1. ZrSn2GeSi2N8 (space group Pm): MACE-MPA-0+D3(BJ) (machine-learned potential) (remark: doubtful: the cell and its end members may not have kept one structure) enthalpy of mixing ΔH_mix from the Pm end members Sn3GeSi2N8 and Zr3GeSi2N8 3.621 meV/atom